Calculated properties

We ran PET-MAD-S 1.6 (machine-learned potential) on monoclinic ordered Hf2Zr0.75Ti0.25N (C2/m) and found that its Hill shear modulus is 66.54 GPa, its E_VRH is 170.8 GPa, its maximum phonon frequency at Γ (simulation cell) is 554.4 cm⁻¹, its Hf2TiN–Hf2ZrN mixing energy (Immm endmembers as reference) is 15.64 meV per atom, its isotropic Poisson ratio (VRH) is 0.283 and its polycrystalline longitudinal elastic wave velocity vl is 4.494 km s⁻¹.

We ran SevenNet-l3i5 (machine-learned potential) on trigonal SnPb2S2Se (P-3m1) and found that its Hill shear modulus is 23.33 GPa, its E_VRH is 60.74 GPa, its stiffness matrix element C11 is 81.15 GPa, its stiffness matrix element C12 is 31.50 GPa, its stiffness matrix element C13 is 41.55 GPa and its stiffness matrix element C33 is 68.86 GPa.

We ran GGA-PBEsol on cubic ordered Cs0.5Rb0.5VN2 (F-43m) and found that its Hill shear modulus is 40.66 GPa, its E_VRH is 108.8 GPa, its maximum phonon frequency at Γ (simulation cell) is 1056 cm⁻¹, its isotropic Poisson ratio (VRH) is 0.338, its polycrystalline longitudinal elastic wave velocity vl is 6.110 km s⁻¹ and its speed of sound (shear waves, polycrystal) is 3.022 km s⁻¹.

When orthorhombic ordered Cd0.6Zn0.4Se0.4Te0.6 (Imm2) is calculated with Stillinger-Weber (force field), the Hill shear modulus is 21.99 GPa, the E_VRH is 57.57 GPa, the isotropic Poisson ratio (VRH) is 0.309, the polycrystalline longitudinal elastic wave velocity vl is 3.717 km s⁻¹, the speed of sound (shear waves, polycrystal) is 1.954 km s⁻¹ and the Debye temperature ΘD from the average sound velocity is 211.6 K.

We ran PET-OMAD-S (machine-learned potential) on trigonal Nb4Sr5O15 (P-3m1) and found that its Hill shear modulus is 51.66 GPa, its E_VRH is 136.1 GPa, its stiffness matrix element C11 is 233.6 GPa, its stiffness matrix element C12 is 84.37 GPa, its stiffness matrix element C13 is 76.43 GPa and its stiffness matrix element C33 is 185.2 GPa.

We ran rVV10 on orthorhombic SnHfS4 (Pmc21) and found that its Hill shear modulus is 19.39 GPa, its E_VRH is 49.50 GPa and its isotropic Poisson ratio (VRH) is 0.277.

We ran r²SCAN on monoclinic ZrKO3 (C2/m) and found that its Hill shear modulus is 44.90 GPa, its E_VRH is 118.2 GPa, its isotropic Poisson ratio (VRH) is 0.316, its polycrystalline longitudinal elastic wave velocity vl is 6.396 km s⁻¹, its speed of sound (shear waves, polycrystal) is 3.314 km s⁻¹ and its Debye temperature ΘD from the average sound velocity is 453.1 K.

When rhombohedral Al12Ni3CuNb8 (R-3m) is calculated with PET-OMat-S (machine-learned potential), the Hill shear modulus is 105.0 GPa, the E_VRH is 254.7 GPa, the stiffness matrix element C11 is 283.5 GPa, the stiffness matrix element C12 is 61.75 GPa, the stiffness matrix element C13 is 87.29 GPa and the stiffness matrix element C33 is 294.4 GPa.

When YFe2GeP (I4mm) is calculated with SevenNet-0 (machine-learned potential), the Hill shear modulus is 43.73 GPa, the E_VRH is 116.6 GPa, the stiffness matrix element C11 is 197.7 GPa, the stiffness matrix element C12 is 84.75 GPa, the stiffness matrix element C13 is 89.48 GPa and the stiffness matrix element C33 is 138.9 GPa.

We ran HSE06+D3(BJ) on BiSeCl (P21/m) and found that its Hill shear modulus is 13.71 GPa, its E_VRH is 35.02 GPa and its isotropic Poisson ratio (VRH) is 0.277.

We ran MACE-MPA-0 (machine-learned potential) on monoclinic CoB2O4 (cobalt metaborate) (C2/c) (remark: not the ground state) and found that its Hill shear modulus is 77.18 GPa, its E_VRH is 200.2 GPa and its isotropic Poisson ratio (VRH) is 0.297.

We ran PET-MAD-S 1.6+D3(BJ) (machine-learned potential) on rhombohedral ordered ZnTe0.75Se0.25 (R-3m) and found that its Hill shear modulus is 16.51 GPa, its E_VRH is 41.39 GPa, its stiffness matrix element C11 is 82.22 GPa, its stiffness matrix element C12 is 26.77 GPa, its stiffness matrix element C13 is 9.04 GPa and its stiffness matrix element C33 is 31.97 GPa.

When monoclinic Pd5Ti2 (C2/c) is calculated with SevenNet-0 (machine-learned potential), the Hill shear modulus is 28.55 GPa, the E_VRH is 80.80 GPa, the isotropic Poisson ratio (VRH) is 0.415, the polycrystalline longitudinal elastic wave velocity vl is 4.522 km s⁻¹, the speed of sound (shear waves, polycrystal) is 1.722 km s⁻¹ and the Debye temperature ΘD from the average sound velocity is 233.4 K.

When trigonal Hf4CN3 (P-3m1) is calculated with MACE-MPA-0 (machine-learned potential), the Hill shear modulus is 144.0 GPa, the E_VRH is 366.2 GPa, the stiffness matrix element C11 is 494.9 GPa, the stiffness matrix element C12 is 186.1 GPa, the stiffness matrix element C13 is 129.1 GPa and the stiffness matrix element C33 is 531.6 GPa.

When orthorhombic Cu2GeSe2Te (Imm2) is calculated with MACE-MPA-0 (machine-learned potential), the Hill shear modulus is 20.20 GPa, the E_VRH is 53.53 GPa, the isotropic Poisson ratio (VRH) is 0.325, the polycrystalline longitudinal elastic wave velocity vl is 3.730 km s⁻¹, the speed of sound (shear waves, polycrystal) is 1.900 km s⁻¹ and the Debye temperature ΘD from the average sound velocity is 219.8 K.

We ran PET-OMat-S (machine-learned potential) on cubic Al4RuCo7Ta4 (P-43m) and found that its Hill shear modulus is 81.90 GPa, its E_VRH is 216.5 GPa, its maximum phonon frequency at Γ (simulation cell) is 351.6 cm⁻¹, its TaCo2Al–TaRu2Al mixing energy (Fm-3m endmembers as reference) is 17.25 meV per atom, its isotropic Poisson ratio (VRH) is 0.322 and its polycrystalline longitudinal elastic wave velocity vl is 5.459 km s⁻¹.

When Ti6ZnTe2 (P-62m) is calculated with PET-MAD-S 1.6 (machine-learned potential), the Hill shear modulus is 52.21 GPa, the E_VRH is 136.5 GPa, the stiffness matrix element C11 is 194.2 GPa, the stiffness matrix element C12 is 93.84 GPa, the stiffness matrix element C13 is 81.83 GPa and the stiffness matrix element C33 is 166.3 GPa.

When monoclinic Bi5As3Te6 (Pm) is calculated with PET-OMat-S+D3(BJ) (machine-learned potential), the Hill shear modulus is 18.47 GPa, the E_VRH is 48.37 GPa, the maximum phonon frequency at Γ (simulation cell) is 173.0 cm⁻¹, the Bi4Te3–As4Te3 mixing energy (R-3m endmembers as reference) is 47.38 meV per atom, the isotropic Poisson ratio (VRH) is 0.310 and the polycrystalline longitudinal elastic wave velocity vl is 2.911 km s⁻¹.

We ran r²SCAN on tetragonal CdBaCs2As2 (P-4m2) and found that its Hill shear modulus is 6.75 GPa, its E_VRH is 18.31 GPa, its stiffness matrix element C11 is 33.89 GPa, its stiffness matrix element C12 is 20.56 GPa, its stiffness matrix element C13 is 12.83 GPa and its stiffness matrix element C33 is 31.56 GPa.

We ran MACE-MPA-0 (machine-learned potential) on orthorhombic CuYO3 (Pbcm) and found that its Hill shear modulus is 54.20 GPa, its E_VRH is 143.4 GPa, its isotropic Poisson ratio (VRH) is 0.323, its polycrystalline longitudinal elastic wave velocity vl is 6.284 km s⁻¹, its speed of sound (shear waves, polycrystal) is 3.211 km s⁻¹ and its Debye temperature ΘD from the average sound velocity is 459.5 K.

We ran PET-MAD-S 1.6 (machine-learned potential) on rhombohedral SnTiZn2O6 (R3) and found that its Hill shear modulus is 86.12 GPa, its E_VRH is 225.1 GPa, its ZnTiO3–ZnSnO3 mixing energy (R3c endmembers as reference) is 13.13 meV per atom, its isotropic Poisson ratio (VRH) is 0.307, its polycrystalline longitudinal elastic wave velocity vl is 7.125 km s⁻¹ and its speed of sound (shear waves, polycrystal) is 3.762 km s⁻¹.

We ran MEAM (force field) on orthorhombic Ni3Co (Imm2) and found that its Hill shear modulus is 94.33 GPa, its E_VRH is 245.1 GPa, its isotropic Poisson ratio (VRH) is 0.299, its polycrystalline longitudinal elastic wave velocity vl is 6.089 km s⁻¹, its speed of sound (shear waves, polycrystal) is 3.261 km s⁻¹ and its Debye temperature ΘD from the average sound velocity is 487.6 K.

When Ti2NbRu6Al3 (P-3m1) is calculated with PET-MAD-S 1.6 (machine-learned potential), the Hill shear modulus is 108.8 GPa, the E_VRH is 276.4 GPa, the stiffness matrix element C11 is 342.4 GPa, the stiffness matrix element C12 is 126.0 GPa, the stiffness matrix element C13 is 135.4 GPa and the stiffness matrix element C33 is 330.6 GPa.

We ran PET-MAD-S 1.6 (machine-learned potential) on tetragonal InCu8 (I4/mmm) and found that its Hill shear modulus is 48.68 GPa, its E_VRH is 128.9 GPa, its stiffness matrix element C11 is 203.5 GPa, its stiffness matrix element C12 is 56.91 GPa, its stiffness matrix element C13 is 105.1 GPa and its stiffness matrix element C33 is 156.3 GPa.

When tetragonal SnInAu2Ba (I-4m2) is calculated with PET-OMat-S (machine-learned potential), the Hill shear modulus is 16.43 GPa, the E_VRH is 44.55 GPa, the stiffness matrix element C11 is 76.22 GPa, the stiffness matrix element C12 is 35.17 GPa, the stiffness matrix element C13 is 42.39 GPa and the stiffness matrix element C33 is 71.56 GPa.

When tetragonal Au4PtSc5 (P4/mmm) is calculated with PET-OMat-S (machine-learned potential), the Hill shear modulus is 27.22 GPa, the E_VRH is 75.20 GPa, the stiffness matrix element C11 is 124.7 GPa, the stiffness matrix element C12 is 96.03 GPa, the stiffness matrix element C13 is 97.59 GPa and the stiffness matrix element C33 is 120.2 GPa.

We ran BEEF-vdW on Ca3SiO (Pm-3m) and found that its Hill shear modulus is 49.89 GPa, its E_VRH is 116.2 GPa, its stiffness matrix element C11 is 124.6 GPa, its stiffness matrix element C12 is 24.26 GPa, its stiffness matrix element C44 is 49.70 GPa and its isotropic Poisson ratio (VRH) is 0.164.

When Ti3SiO8 (Immm) is calculated with rigid-ion Morse (force field), the Hill shear modulus is 130.6 GPa, the E_VRH is 331.9 GPa, the isotropic Poisson ratio (VRH) is 0.270, the polycrystalline longitudinal elastic wave velocity vl is 9.971 km s⁻¹, the speed of sound (shear waves, polycrystal) is 5.594 km s⁻¹ and the Debye temperature ΘD from the average sound velocity is 862.2 K.

When orthorhombic Pt3Pd3FeCr (Amm2) is calculated with MACE-MPA-0 (machine-learned potential), the Hill shear modulus is 87.77 GPa, the E_VRH is 229.9 GPa, the maximum phonon frequency at Γ (simulation cell) is 206.4 cm⁻¹, the CrFePt6–CrFePd6 mixing energy (P4/mmm endmembers as reference) is -17.53 meV per atom, the isotropic Poisson ratio (VRH) is 0.310 and the polycrystalline longitudinal elastic wave velocity vl is 4.767 km s⁻¹.

When Ta2SiGe3 (Amm2) is calculated with PET-OMat-S (machine-learned potential), the Hill shear modulus is 98.81 GPa, the E_VRH is 242.2 GPa, the maximum phonon frequency at Γ (simulation cell) is 278.0 cm⁻¹, the TaGe2–TaSi2 mixing energy (I4/mmm endmembers as reference) is 16.33 meV per atom, the isotropic Poisson ratio (VRH) is 0.226 and the polycrystalline longitudinal elastic wave velocity vl is 5.159 km s⁻¹.

We ran PET-OMAD-S+D3(BJ) (machine-learned potential) on Ga5P4Sb (I-4) and found that its Hill shear modulus is 42.55 GPa, its E_VRH is 107.7 GPa, its stiffness matrix element C11 is 124.1 GPa, its stiffness matrix element C12 is 47.42 GPa, its stiffness matrix element C13 is 58.11 GPa and its stiffness matrix element C33 is 114.5 GPa.

We ran PET-OMAD-S (machine-learned potential) on hexagonal WTaCN (P-6m2) and found that its Hill shear modulus is 206.8 GPa, its E_VRH is 514.8 GPa, its stiffness matrix element C11 is 586.1 GPa, its stiffness matrix element C12 is 190.9 GPa, its stiffness matrix element C13 is 187.9 GPa and its stiffness matrix element C33 is 732.3 GPa.